Calculated properties

When HfFeCo2B (P4/mmm) is calculated with r2SCAN, the Bader partial charge averaged over Hf sites is 1.68 e, the Bader partial charge averaged over Fe sites is -0.20 e, the Bader partial charge averaged over Co sites is -0.44 e and the Bader partial charge averaged over B sites is -0.61 e. When Ti₃IrCu₂ (Cmmm) is calculated with r2SCAN, the Bader partial charge averaged over Ti sites is 1.36 e, the Bader partial charge averaged over Ir sites is -1.94 e and the Bader partial charge averaged over Cu sites is -1.07 e. We ran r²SCAN+U on Ba₄Ag₂Mn₂O₂(AsO₃)(AsO₄)₃ (P1) and found that its Bader partial charge averaged over Ag sites is 0.61 e, its Bader partial charge averaged over Ba sites is 1.66 e, its Bader partial charge averaged over Mn sites is 1.86 e, its Bader partial charge averaged over As sites is 2.50 e and its Bader partial charge averaged over O sites is -1.27 e. When HoPdZn (P6̄2m) is calculated with r2SCAN, the Bader partial charge averaged over Ho sites is 1.57 e, the Bader partial charge averaged over Pd sites is -1.39 e and the Bader partial charge averaged over Zn sites is -0.19 e. When Mn2Ni5Zn2 (C2/m) is calculated with r2SCAN, the Bader partial charge averaged over Mn sites is 0.63 e, the Bader partial charge averaged over Ni sites is -0.32 e and the Bader partial charge averaged over Zn sites is 0.18 e. When Ca2PdAl7 (P-4m2) is calculated with r2SCAN, the Bader partial charge averaged over Ca sites is 1.37 e, the Bader partial charge averaged over Pd sites is -1.94 e and the Bader partial charge averaged over Al sites is -0.11 e. We ran r2SCAN on HoRh4B4 (P42/nmc) and found that its Bader partial charge averaged over Ho sites is 1.78 e, its Bader partial charge averaged over Rh sites is -0.34 e and its Bader partial charge averaged over B sites is -0.11 e. We ran r2SCAN on Ca₃Mg (Pm3̄m) and found that its Bader partial charge averaged over Ca sites is 1.02 e and its Bader partial charge averaged over Mg sites is -2.14 e.